First-principles data

orthorhombic intermetallic Y2Cu2In (space group Cmmm, orthorhombic) by r2SCAN => mass density 6.53 g/cm3, cohesion energy 4.12 eV per atom, Fermi-level density of states 0.67 per eV per atom
tetragonal sodium mercury iodide (Na2HgI4) (space group P-4m2, tetragonal) by HSE06 => theoretical smallest valence-to-conduction band separation at the same k-point 2.16 eV, mass density 3.93 g/cm3, formation energy with respect to competing phases 113 meV per atom
rhombohedral Pb2SbTe (space group R-3m, rhombohedral) by r2SCAN => net spin moment 0.00 μB per atom
wurtzite zinc(II) oxide (space group P6_3mc, hexagonal) by r2SCAN => r2SCAN electronic dielectric constant 4.35 [measured: electronic permittivity 3.72]
tetragonal sodium copper tantalum selenide (NaCu2TaSe4) (space group P-42m, tetragonal) by r2SCAN+rVV10 => static dielectric constant ε0 6.3
LiHfCoSn (space group F-43m) by r2SCAN+rVV10, averaged at 300 K => average hole effective mass 1.25 m0
orthorhombic OsSeS (space group Pmn2_1, orthorhombic) by r2SCAN => atomic volume 17.0 Å^3/atom
orthorhombic barium platinum copper phosphide (Ba2PtCuP2) (space group Pmm2, orthorhombic) by PBEsol => formation energy per atom -0.94 eV per atom